First-principles data

Task: estimate the DFT-PBE result for the (100) surface of BaCuRuAs2 in I-4m2 (8.3 Å film).
Answer: average DOS within approximately ±0.2 eV of the Fermi level 0.608 states/eV per atom

Task: estimate the DFT (LDA) result for the (100) surface of RuO2 in P42/mnm (11.2 Å film).
Answer: work function 5.95 eV
Experiment gives RuO2 (P42/mnm) a work function of 4.9 eV.

Task: estimate the DFT-PBEsol result for Sc3In2GaN6 in P3m1, No. 156.
Answer: density 5.124 g/cm³, average nearest-neighbor distance 2.068 angstrom, cell length a 3.504 angstrom, mean In–neighbor distance (4 nearest neighbors) 2.149 angstrom and mean Ga–neighbor distance (4 nearest neighbors) 2.041 angstrom

Task: estimate the DFT-PBEsol result for a neutral P vacancy in SrMn2P2 in P-3m1, No. 164 (30-site supercell).
Answer: average DOS within approximately ±0.4 eV of the Fermi level 0.770 states/eV per atom, spin polarisation of the electronic states near the Fermi level -3.25 %, total spin moment m_s of the cell 24.04 μB and max. atomic spin moment m_s 2.484 μB

Q: What does non-SCC DFTB (tight binding) give for SiO2(010) surface in Cc, No. 9 (4.3 Å thick film)?
A: The surface energy is 0.70 J/m^2.
Measurements on SiO2 (phase not stated) find a mean surface energy of 0.287 J/m².

Q: What does DFT-PBEsol give for ZrGe2Si3N8 in R-3m, No. 166?
A: The density is 5.265 g/cm³, the average nearest-neighbor distance is 1.902 angstrom, the cell length a is 5.736 angstrom, the c is 14.37 angstrom, the mean Ge–neighbor distance (4 nearest neighbors) is 1.907 angstrom and the mean Zr–neighbor distance (4 nearest neighbors) is 2.104 angstrom.

Task: estimate the SevenNet-0+D3(BJ) (machine-learned potential) result for the (001) surface plane of natroxalate (NaCO2) (20.8 Å thick film).
Answer: surface energy 1.50 J/m^2

Task: estimate the DFT-PBEsol result for MnFe2Co2 in C2/m, No. 12.
Answer: net spin moment 2.14 Bohr magnetons per atom

Q: What does rev-vdW-DF2 give for CdZnSe2(11-20) surface in P3m1, No. 156 (4.1 Å thick film) (remark: doubtful: it includes the strain energy of another functional's geometry)?
A: The surface energy is 0.34 J/m^2.

Q: What does PW91 give for P substituting for O (site 3 of 8) in Y2TaNbO8 in P1 (1 in 16)?
A: The total spin moment m_s of the cell is 1 μB and the max. atomic spin moment m_s is 0.219 μB.

Q: What does DFT-PBE give for the (101) surface of RuNiSi4 in P4/mmm (9.5 Å film)?
A: The work function is 5.03 eV.

Task: estimate the GFN1-xTB (tight binding) result for Sb incorporated on the Ge sublattice (site 2 of 3) in Ge7Si in R3, No. 146 (doped with 3.57% antimony).
Answer: average DOS within approximately ±0.4 eV of the Fermi level 0.235 states/eV per atom

Q: What does DFT-PBEsol give for Au incorporated on the Pt sublattice (site 1 of 2) in WMoPt2 in Pmm2, No. 25 (doped with 6.25% gold)?
A: The average DOS within approximately ±0.4 eV of the Fermi level is 0.659 states/eV per atom.

Q: What does mBJ give for BaZrO3 in Imma, No. 74?
A: The computed band gap is 4.12 eV.
Experiment gives BaZrO3 (cubic perovskite, Pm-3m) a band gap of 5.33 eV.

Q: What does DFT-PBE give for a neutral P vacancy (site 4 of 4) in Ga5NP4 in R3m, No. 160 (30-site supercell)?
A: The mean outward relaxation of the nearest neighbours around the defect is -0.180 angstrom and the largest displacement of a host atom is 0.337 angstrom.

Task: estimate the DFT-PBE result for HfZrWN3(010) surface in Imm2, No. 44 (4.5 Å thick film).
Answer: work function 2.83 eV

Q: What does DFT-PBEsol give for a neutral Si vacancy (10-fold site) in HfTiSi4 in F222, No. 22 (36-site supercell)?
A: The mean outward relaxation of the nearest neighbours around the defect is -0.011 angstrom and the largest displacement of a host atom is 0.052 angstrom.

Q: What does DFT (LDA) give for a two-dimensional (2D) nanosheet of NbMoSe4 in Cm, No. 8 (2 monolayers)?
A: The work function is 5.81 eV.

Task: estimate the PET-MAD-S 1.6 (machine-learned potential) result for TiMoN in I-4m2.
Answer: VRH shear modulus G 112.6 GPa, Young's modulus (Voigt–Reuss–Hill average) 291.6 GPa, elastic constant C11 484.6 GPa, elastic constant C12 138.5 GPa, elastic constant C13 178.8 GPa and elastic constant C33 255.8 GPa

Task: estimate the DFT (r2SCAN) result for a two-dimensional (2D) nanosheet of WSeTe in P63mc, No. 186 (2 monolayers) (remark: doubtful).
Answer: E_vac − E_VBM 4.06 eV

Q: What does PBE+D3(BJ) give for the (100) surface of CuBiOTe in P4/nmm (6.0 Å film)?
A: The work function is 3.52 eV.

Task: estimate the DFT (r2SCAN) result for marcasite-type FeP2.
Answer: cell length a 4.925 angstrom, unit-cell parameter b 5.630 angstrom and c 2.716 angstrom
When it is measured, a = 4.99 Å (oP6, on the paper's own axes).

Q: What does DFT-PBE give for InGa2Bi3 in P3m1, No. 156?
A: The E_f is 0.02 eV/atom.

Task: estimate the DFT (r2SCAN) result for the (11-20) surface of InGa3AlP5 in R3m (5.9 Å film).
Answer: electron affinity 4.87 eV

Q: What does RPBE give for Te incorporated on the Cl sublattice in a sheet of PbCl2 (doped with 7.14% tellurium)?
A: The total spin moment m_s of the cell is 1 μB and the max. atomic spin moment m_s is 0.633 μB.

Task: estimate the DFT-PBE result for Sn2SiGe3 in Cm (remark: without LO-TO splitting).
Answer: highest Γ-point phonon frequency 356 cm^-1

Q: What does DFT-PBEsol give for Mo6C5(110) surface in C2/m, No. 12 (8.8 Å thick film)?
A: The surface energy is 2.14 J/m^2.

Task: estimate the DFT-PBE result for Ir3CoCu2Al6 in Amm2, No. 38.
Answer: average DOS within approximately ±0.4 eV of the Fermi level 0.352 states/eV per atom

Task: estimate the HSE06@PBE result for SnGe3Si2N8 in Pm, No. 6.
Answer: computed widest band gap in the vicinity of the Fermi level 3.345 eV and computed E_LUMO − E_HOMO 3.345 eV

Task: estimate the HSEsol result for Cs2LiVS4 in Fddd.
Answer: computed band gap 2.58 eV

Q: What does revPBE+D3(BJ) give for Rb2ClI(110) surface in P4/mmm, No. 123 (14.6 Å thick film)?
A: The E_vac − E_VBM is 4.66 eV.

Task: estimate the DFT-PBEsol result for Li4TaBiV2O12 in R3, No. 146.
Answer: volume 10.1 Å^3/atom